When CaY6Se8 (space group Fm-3m) is calculated with LDA, the average DOS within approximately ±0.4 eV of the Fermi level is 0.285 states/eV per atom. When the (10-10) surface of delafossite AgInO2 (space group R-3m) (5.7 Å film) is calculated with r²SCAN, the average nearest-neighbour interatomic distance is 2.036 Å, the slab thickness between the outermost nuclei is 6.778 Å and the separation of the closest pair of atoms is 1.949 Å. We ran GGA-PBEsol on a neutral Sb vacancy (next to 4 In) in In3GaPSb3 (space group R3m) (32-atom cell, from the pure elements) and found that its E_form is 1.84 eV. When Cs2AgBiI2Br4 (space group I4/mmm) is calculated with r²SCAN, the formation enthalpy is -1.32 eV per atom. We ran HSE06 on La3Au2Si4 (space group C2/m) and found that its average DOS within approximately ±0.2 eV of the Fermi level is 0.383 states/eV per atom. When Ta2Pt4Ni3 (space group C2/m) is calculated with PET-OMat-S (machine-learned potential), the formation enthalpy is -0.56 eV per atom. We ran HSE06 on Ag2HgSnS2Se2 (space group Fmm2) and found that its computed widest DOS gap near the Fermi level EF is 0.654 eV and its computed energy of the lowest unoccupied state relative to the highest occupied state is 0.654 eV. When Cl substituting for C in V2GaC (space group P63/mmc) (1 in 8) is calculated with r2SCAN+SOC (remark: doubtful: it includes the strain energy of another functional's geometry), the substitutional energy is 3.55 eV. When the point defect Vac_O^{0} (next to 2 Hf and 2 Zn) in Zn4HfSnO8 (space group P2/m) (pure-element reservoirs, 28-atom supercell) is calculated with r²SCAN, the E_form is 5.59 eV. When W2Ru2Cu3Ni (space group Fmmm) is calculated with HSE06, the average DOS within approximately ±0.4 eV of the Fermi level is 0.479 states/eV per atom, the Hill-averaged shear modulus GH is 62.41 GPa, the E_Hill is 172.6 GPa, the energy relative to the composition-weighted average of WRuNi2 and WRuCu2 in their P4/mmm forms is 8.028 meV per atom, the VRH Poisson's ratio is 0.383 and the polycrystalline longitudinal sound velocity is 5.015 km s⁻¹. We ran HSE06 on the (001) surface plane of Ge2Si3 (space group C2/c) (9.3 Å thick hydrogen-passivated film) and found that its computed minimum vertical band gap is 2.520 eV and its surface energy referenced to the bulk and molecular H2 is 0.259 J m-2. When the point defect Al_Ni^{0} (site 1 of 2) in Co2PtNi2Al5 (space group P4mm) (40-atom host supercell) is calculated with HSE06, the average DOS within approximately ±0.4 eV of the Fermi level is 0.284 states/eV per atom. We ran B3PW91 on the point defect Cd_Mg^{0} (site 2 of 2) in Mg2CdZn5O8 (space group P3m1) (48-atom host supercell) and found that its computed widest DOS gap near the Fermi level EF is 2.142 eV and its computed energy of the lowest unoccupied state relative to the highest occupied state is 2.142 eV. We ran SOGGA on the point defect B_C (site 1 of 2) in Ti6C3N2 (space group C2/m) (1 out of 9) and found that its average DOS within approximately ±0.4 eV of the Fermi level is 0.349 states/eV per atom. We ran rMS-RPBEl on the (010) surface of In4AlP2As3 (space group Cm) (8.4 Å film) and found that its E_vac − E_CBM is 3.69 eV. When the (100) surface plane of okayamalite (Ca2B2SiO7) (3.5 Å thick layer) is calculated with optB88-vdW, the E_vac − E_CBM is 2.17 eV. We ran r²SCAN on the point defect As_S (site 1 of 3) in K2Sn2S5 (space group C2/c) (1 out of 20) and found that its substitutional energy is 1.85 eV. When the (001) surface plane of LaRuIn4 (space group Pmma) (7.4 Å thick layer) is calculated with r²SCAN, the computed Eg is 0.00 eV. We ran PET-OMat-S (machine-learned potential) on La8IrRuZn6 (space group Cmmm) and found that its maximum zone-centre phonon frequency ω_max of the modelled cell is 146.1 cm⁻¹ and its energy relative to the composition-weighted average of La4RuZn3 and La4IrZn3 in their I4/mmm forms is -0.317 meV per atom. We ran GGA-PBEsol on the point defect Va_Mg^{0} (site 1 of 3) in Mg6VFeO8 (space group P4/mmm) (32-atom host supercell) and found that its average DOS within approximately ±0.4 eV of the Fermi level is 0.283 states/eV per atom, its spin polarisation in the vicinity of the Fermi level is 32.28 %, its total spin moment ms of the cell is 12.1 Bohr magnetons and its largest local magnetic moment (spin contribution) is 3.238 Bohr magnetons. We ran TM on CaLa2RhS4O2 (space group P-1) (remark: doubtful: it includes the strain energy of another functional's geometry) and found that its energy relative to the composition-weighted average of CaLa2RhO6 and CaLa2RhS6 in their R-3 forms is -69.34 meV per atom. When Sr2Au4AgGa3 (space group C222) is calculated with r²SCAN, the cell parameter a is 6.374 Å, the b-axis length is 6.414 Å and the c is 10.71 Å. When the (110) surface plane of NiCuAl (space group I4mm) (4.1 Å thick layer) is calculated with r²SCAN, the specific surface energy is 1.64 J m-2. We ran GGA-PBEsol on the (110) surface of BeTlCl3 (space group C2/m) (13.6 Å film) and found that its computed Eg is 4.15 eV.